First-principles data

Crystal	Space group	Case	Method	Remark	Result
SnZrBr$_{6}$	C2/m	free-standing 2D crystal, 2-layer stack	rVV10	doubtful	hole eff. mass (directional harmonic avg.) 0.327 mₑ
Rb$_{5}$Cl$_{4}$I	I4/mmm	-	WC	-	hole eff. mass (directional harmonic avg.) 0.989 mₑ
MgBePbGeP$_{4}$	I$\bar{4}$	-	SG4	-	hole eff. mass (directional harmonic avg.) 0.199 mₑ; Hill-averaged shear modulus G$_{H}$ 35.29 GPa; Hill-averaged Young's modulus 90.77 GPa; second-order elastic constant C$_{11}$ 102.9 GPa; second-order elastic constant C$_{12}$ 54.73 GPa; second-order elastic constant C$_{13}$ 55.55 GPa
CsYSnCl$_{6}$	P312	-	DFT-HSE06	doubtful	hole eff. mass (directional harmonic avg.) 6.385 mₑ
Mg2Cd3SeTe4	R3m	-	DFT-r2SCAN	-	hole eff. mass (directional harmonic avg.) 0.336 mₑ
Sr6Te4SSe	C2/m	-	BEEF-vdW	-	hole eff. mass (directional harmonic avg.) 0.412 mₑ
GaAl$_{4}$N$_{5}$	Immm	-	DFT-PBEsol	-	hole eff. mass (directional harmonic avg.) 0.670 mₑ; Hill-averaged shear modulus G$_{H}$ 207.3 GPa; Hill-averaged Young's modulus 490.3 GPa; Poisson's ratio (Voigt–Reuss–Hill average) 0.183; polycrystalline longitudinal elastic wave velocity v$_{l}$ 10.51 km/s
Sc$_{2}$S$_{3}$	P$\bar{3}$m1	free-standing 2D crystal, 1L	rev-vdW-DF2	-	hole eff. mass (directional harmonic avg.) 0.350 mₑ